| Formula | Space group | System | Method | Remark | Surface energy [J/m2] | measured |
|---|---|---|---|---|---|---|
| (11-20)-oriented CdAl4Sb4S surface | R3m, rhombohedral | t_film = 4.3 Å | WC | doubtful: it includes the strain energy of another functional's geometry | 0.51 | - |
| (010)-oriented Na5InO4 surface | Pmmn, orthorhombic | t_film = 3.8 Å | MACE-MPA-0+D3(BJ) (machine-learned potential) | - | 0.92 | - |
| (311)-oriented Pd surface | - | t_film = 3.5 Å | r²SCAN+SOC | doubtful: it includes the strain energy of another functional's geometry | 1.75 | Pd (fcc, Fm-3m): mean surface energy = 2.1 J/m² |
| (10-10)-oriented Cs2ThI6 surface | P-3m1, trigonal | t_film = 14.5 Å | r²SCAN+rVV10 | - | 0.15 | - |
| (11-20)-oriented InAl2NAs2 surface | P3m1, trigonal | t_film = 7.7 Å | PET-OMat-S (machine-learned potential) | - | 0.61 | - |
| (101)-oriented La2BiTe surface | I41/amd, tetragonal | t_film = 11.6 Å | LDA | doubtful: it includes the strain energy of another functional's geometry | 0.85 | - |
| (0001)-oriented Ba3RuN3 surface | P63/m, hexagonal | t_film = 8.2 Å | HSE06 | doubtful: it includes the strain energy of another functional's geometry | 0.50 | - |
| BaRhPd2Ga4 | R-3m | (11-20) surface, 6.4 Å film | vdW-DF-cx | doubtful: it includes the strain energy of another functional's geometry | 1.15 | - |